Computed values

bismuth metaphosphate in P2$_{1}$/c, no. 14, at T = 300 K by r2SCAN -> phonon thermal conductivity in the a direction inside one 100 nm grain 1.1 W m-1 K-1, lattice thermal conductivity κ$_{L}$ of an individual 100 nm crystallite along the b axis 1.6 W m-1 K-1, single-grain lattice thermal conductivity κ$_{l}$ (c axis, 100 nm grain) 1.1 W m-1 K-1
parakeldyshite (ZrNa$_{2}$Si$_{2}$O$_{7}$), at T = 300 K by r2SCAN -> phonon thermal conductivity in the a direction inside one 100 nm grain 1.9 W m-1 K-1, lattice thermal conductivity κ$_{L}$ of an individual 100 nm crystallite along the b axis 1.7 W m-1 K-1, single-grain lattice thermal conductivity κ$_{l}$ (c axis, 100 nm grain) 1.7 W m-1 K-1
Ni$_{3}$Zn$_{2}$O$_{8}$ in P6$_{3}$mc, no. 186, at T = 300 K by r2SCAN+U -> phonon thermal conductivity in the a direction inside one 100 nm grain 9.3 W m-1 K-1, lattice thermal conductivity κ$_{L}$ of an individual 100 nm crystallite along the b axis 9.3 W m-1 K-1, single-grain lattice thermal conductivity κ$_{l}$ (c axis, 100 nm grain) 4.8 W m-1 K-1
iron oxyfluoride in Pnma, no. 62, at T = 300 K by r2SCAN+U -> phonon thermal conductivity in the a direction inside one 100 nm grain 4.0 W m-1 K-1, lattice thermal conductivity κ$_{L}$ of an individual 100 nm crystallite along the b axis 8.7 W m-1 K-1, single-grain lattice thermal conductivity κ$_{l}$ (c axis, 100 nm grain) 4.1 W m-1 K-1
double perovskite TiMnLa$_{2}$O$_{6}$, at T = 600 K by r2SCAN+U -> phonon thermal conductivity in the a direction inside one 100 nm grain 1.8 W m-1 K-1, lattice thermal conductivity κ$_{L}$ of an individual 100 nm crystallite along the b axis 1.5 W m-1 K-1, single-grain lattice thermal conductivity κ$_{l}$ (c axis, 100 nm grain) 1.8 W m-1 K-1
Sn$_{2}$CoO$_{5}$ in Cmcm, no. 63, at T = 300 K by r2SCAN+U -> phonon thermal conductivity in the a direction inside one 100 nm grain 4.5 W m-1 K-1, lattice thermal conductivity κ$_{L}$ of an individual 100 nm crystallite along the b axis 4.2 W m-1 K-1, single-grain lattice thermal conductivity κ$_{l}$ (c axis, 100 nm grain) 4.7 W m-1 K-1
Y3MnO6 in Cmc21, at 600 K by r2SCAN+U -> phonon thermal conductivity in the a direction inside one 100 nm grain 1.7 W m-1 K-1, lattice thermal conductivity κ$_{L}$ of an individual 100 nm crystallite along the b axis 1.6 W m-1 K-1, single-grain lattice thermal conductivity κ$_{l}$ (c axis, 100 nm grain) 2.2 W m-1 K-1
Ba2PCl in R-3m, at 300 K by r2SCAN+rVV10 -> phonon thermal conductivity in the a direction inside one 100 nm grain 2.6 W m-1 K-1, lattice thermal conductivity κ$_{L}$ of an individual 100 nm crystallite along the b axis 2.6 W m-1 K-1, single-grain lattice thermal conductivity κ$_{l}$ (c axis, 100 nm grain) 1.2 W m-1 K-1
MnInB$_{2}$O$_{6}$ in P$\bar{1}$, no. 2, at T = 300 K by r2SCAN+U -> phonon thermal conductivity in the a direction inside one 100 nm grain 9.5 W m-1 K-1, lattice thermal conductivity κ$_{L}$ of an individual 100 nm crystallite along the b axis 7.8 W m-1 K-1, single-grain lattice thermal conductivity κ$_{l}$ (c axis, 100 nm grain) 6.9 W m-1 K-1
Al$_{2}$La$_{2}$GeS$_{8}$ in Cmc2$_{1}$, no. 36, at T = 600 K by r2SCAN -> phonon thermal conductivity in the a direction inside one 100 nm grain 1.0 W m-1 K-1, lattice thermal conductivity κ$_{L}$ of an individual 100 nm crystallite along the b axis 0.99 W m-1 K-1, single-grain lattice thermal conductivity κ$_{l}$ (c axis, 100 nm grain) 0.63 W m-1 K-1
B$_{8}$O in Cm, no. 8, at T = 300 K by r2SCAN -> phonon thermal conductivity in the a direction inside one 100 nm grain 33 W m-1 K-1, lattice thermal conductivity κ$_{L}$ of an individual 100 nm crystallite along the b axis 31 W m-1 K-1, single-grain lattice thermal conductivity κ$_{l}$ (c axis, 100 nm grain) 24 W m-1 K-1
calcium titanium oxide in P2$_{1}$/c, no. 14, at T = 300 K by r2SCAN -> phonon thermal conductivity in the a direction inside one 100 nm grain 3.5 W m-1 K-1, lattice thermal conductivity κ$_{L}$ of an individual 100 nm crystallite along the b axis 3.6 W m-1 K-1, single-grain lattice thermal conductivity κ$_{l}$ (c axis, 100 nm grain) 3.2 W m-1 K-1
YAgHfS4 in Imma, at 600 K by r2SCAN -> phonon thermal conductivity in the a direction inside one 100 nm grain 0.91 W m-1 K-1, lattice thermal conductivity κ$_{L}$ of an individual 100 nm crystallite along the b axis 0.83 W m-1 K-1, single-grain lattice thermal conductivity κ$_{l}$ (c axis, 100 nm grain) 0.77 W m-1 K-1
Ca$_{2}$SrAs$_{2}$ in P$\bar{3}$m1, no. 164, at T = 600 K by r2SCAN+rVV10 -> phonon thermal conductivity in the a direction inside one 100 nm grain 1.4 W m-1 K-1, lattice thermal conductivity κ$_{L}$ of an individual 100 nm crystallite along the b axis 1.4 W m-1 K-1, single-grain lattice thermal conductivity κ$_{l}$ (c axis, 100 nm grain) 1.5 W m-1 K-1
KBS$_{2}$O$_{8}$ in P4/ncc, no. 130, at T = 300 K by r2SCAN -> phonon thermal conductivity in the a direction inside one 100 nm grain 0.83 W m-1 K-1, lattice thermal conductivity κ$_{L}$ of an individual 100 nm crystallite along the b axis 0.83 W m-1 K-1, single-grain lattice thermal conductivity κ$_{l}$ (c axis, 100 nm grain) 3.3 W m-1 K-1
Ca10(AsO4)6Se in P-3, at 300 K by r2SCAN -> phonon thermal conductivity in the a direction inside one 100 nm grain 1.2 W m-1 K-1, lattice thermal conductivity κ$_{L}$ of an individual 100 nm crystallite along the b axis 1.2 W m-1 K-1, single-grain lattice thermal conductivity κ$_{l}$ (c axis, 100 nm grain) 1.4 W m-1 K-1
PdBi$_{2}$O$_{4}$ in P4/ncc, no. 130, at T = 300 K by r2SCAN -> phonon thermal conductivity in the a direction inside one 100 nm grain 3.0 W m-1 K-1, lattice thermal conductivity κ$_{L}$ of an individual 100 nm crystallite along the b axis 3.0 W m-1 K-1, single-grain lattice thermal conductivity κ$_{l}$ (c axis, 100 nm grain) 3.7 W m-1 K-1
B$_{2}$SeS$_{2}$ in I4$_{1}$md, no. 109, at T = 600 K by r2SCAN -> phonon thermal conductivity in the a direction inside one 100 nm grain 4.7 W m-1 K-1, lattice thermal conductivity κ$_{L}$ of an individual 100 nm crystallite along the b axis 4.7 W m-1 K-1, single-grain lattice thermal conductivity κ$_{l}$ (c axis, 100 nm grain) 4.2 W m-1 K-1
SrTi(BO3)2 in R-3, at 300 K by r2SCAN -> phonon thermal conductivity in the a direction inside one 100 nm grain 4.9 W m-1 K-1, lattice thermal conductivity κ$_{L}$ of an individual 100 nm crystallite along the b axis 4.9 W m-1 K-1, single-grain lattice thermal conductivity κ$_{l}$ (c axis, 100 nm grain) 2.4 W m-1 K-1
GaCuBa$_{2}$S$_{4}$ in P2$_{1}$/m, no. 11, at T = 300 K by r2SCAN -> phonon thermal conductivity in the a direction inside one 100 nm grain 0.59 W m-1 K-1, lattice thermal conductivity κ$_{L}$ of an individual 100 nm crystallite along the b axis 0.60 W m-1 K-1, single-grain lattice thermal conductivity κ$_{l}$ (c axis, 100 nm grain) 0.89 W m-1 K-1
GdMn2O5 in Pbam, at 300 K by r2SCAN+U -> phonon thermal conductivity in the a direction inside one 100 nm grain 4.3 W m-1 K-1, lattice thermal conductivity κ$_{L}$ of an individual 100 nm crystallite along the b axis 6.1 W m-1 K-1, single-grain lattice thermal conductivity κ$_{l}$ (c axis, 100 nm grain) 7.3 W m-1 K-1
MgZnPtO4 in Imma, at 600 K by r2SCAN -> phonon thermal conductivity in the a direction inside one 100 nm grain 7.3 W m-1 K-1, lattice thermal conductivity κ$_{L}$ of an individual 100 nm crystallite along the b axis 11 W m-1 K-1, single-grain lattice thermal conductivity κ$_{l}$ (c axis, 100 nm grain) 5.7 W m-1 K-1
Mg$_{3}$Cs$_{4}$H$_{10}$ in Cmce, no. 64, at T = 300 K by r2SCAN -> phonon thermal conductivity in the a direction inside one 100 nm grain 1.9 W m-1 K-1, lattice thermal conductivity κ$_{L}$ of an individual 100 nm crystallite along the b axis 1.1 W m-1 K-1, single-grain lattice thermal conductivity κ$_{l}$ (c axis, 100 nm grain) 1.1 W m-1 K-1
zircon-type neodymium vanadate, at T = 600 K by r2SCAN -> phonon thermal conductivity in the a direction inside one 100 nm grain 3.3 W m-1 K-1, lattice thermal conductivity κ$_{L}$ of an individual 100 nm crystallite along the b axis 3.3 W m-1 K-1, single-grain lattice thermal conductivity κ$_{l}$ (c axis, 100 nm grain) 4.2 W m-1 K-1
CuYO$_{3}$ in Pbcm, no. 57, at T = 300 K by r2SCAN -> phonon thermal conductivity in the a direction inside one 100 nm grain 4.5 W m-1 K-1, lattice thermal conductivity κ$_{L}$ of an individual 100 nm crystallite along the b axis 4.9 W m-1 K-1, single-grain lattice thermal conductivity κ$_{l}$ (c axis, 100 nm grain) 8.6 W m-1 K-1
Au$_{2}$LaO$_{4}$ in C2/c, no. 15, at T = 600 K by r2SCAN -> phonon thermal conductivity in the a direction inside one 100 nm grain 3.0 W m-1 K-1, lattice thermal conductivity κ$_{L}$ of an individual 100 nm crystallite along the b axis 3.2 W m-1 K-1, single-grain lattice thermal conductivity κ$_{l}$ (c axis, 100 nm grain) 3.0 W m-1 K-1
Cs2TiGe3O9 in P63/m, at 600 K by r2SCAN -> phonon thermal conductivity in the a direction inside one 100 nm grain 1.0 W m-1 K-1, lattice thermal conductivity κ$_{L}$ of an individual 100 nm crystallite along the b axis 1.0 W m-1 K-1, single-grain lattice thermal conductivity κ$_{l}$ (c axis, 100 nm grain) 1.6 W m-1 K-1
FeBiO$_{4}$ in I4$_{1}$md, no. 109, at T = 600 K by r2SCAN+U -> phonon thermal conductivity in the a direction inside one 100 nm grain 3.8 W m-1 K-1, lattice thermal conductivity κ$_{L}$ of an individual 100 nm crystallite along the b axis 3.8 W m-1 K-1, single-grain lattice thermal conductivity κ$_{l}$ (c axis, 100 nm grain) 4.1 W m-1 K-1
SrNiSe$_{2}$O$_{8}$ in R$\bar{3}$, no. 148, at T = 300 K by r2SCAN+U -> phonon thermal conductivity in the a direction inside one 100 nm grain 1.6 W m-1 K-1, lattice thermal conductivity κ$_{L}$ of an individual 100 nm crystallite along the b axis 1.6 W m-1 K-1, single-grain lattice thermal conductivity κ$_{l}$ (c axis, 100 nm grain) 1.2 W m-1 K-1
MnCaGe$_{2}$O$_{6}$ in C2/c, no. 15, at T = 600 K by r2SCAN+U -> phonon thermal conductivity in the a direction inside one 100 nm grain 2.1 W m-1 K-1, lattice thermal conductivity κ$_{L}$ of an individual 100 nm crystallite along the b axis 1.7 W m-1 K-1, single-grain lattice thermal conductivity κ$_{l}$ (c axis, 100 nm grain) 3.0 W m-1 K-1
MnRhSe2 in Pmm2, at 300 K by r2SCAN+rVV10 (remark: metallic, and in good metals electrons carry most of the heat; the lattice part leaves out scattering by electrons, so may be too high) -> phonon thermal conductivity in the a direction inside one 100 nm grain 2.6 W m-1 K-1, lattice thermal conductivity κ$_{L}$ of an individual 100 nm crystallite along the b axis 2.1 W m-1 K-1, single-grain lattice thermal conductivity κ$_{l}$ (c axis, 100 nm grain) 0.65 W m-1 K-1
W$_{2}$Bi$_{2}$O$_{9}$ in Pbcn, no. 60, at T = 600 K by r2SCAN -> phonon thermal conductivity in the a direction inside one 100 nm grain 1.0 W m-1 K-1, lattice thermal conductivity κ$_{L}$ of an individual 100 nm crystallite along the b axis 1.6 W m-1 K-1, single-grain lattice thermal conductivity κ$_{l}$ (c axis, 100 nm grain) 1.8 W m-1 K-1